DFT results

WMoS3Se (space group P3m1), at 1 GPa / PBE+D3(BJ) / static dielectric constant κ 13.1
RuHfSr2O6 (space group I4/m, No. 87) / PBEsol / heat of formation -2.64 eV per atom
ordered AlSe0.75S0.25 (space group P3m1, No. 156), using the Ga4Se3S cell parameters / PBE+D3 / computed smallest direct gap 1.849 eV
Zr2NSe (space group P4/mmm, No. 123) / SevenNet-0 (machine-learned potential) (remark: without LO-TO splitting) / top zone-centre optical mode 331 cm⁻¹